Calculated properties

Task: estimate the RPBE result for α-diplatinum silicide.
Answer: sulfur adsorption energy calculated with the RPBE functional -0.30 eV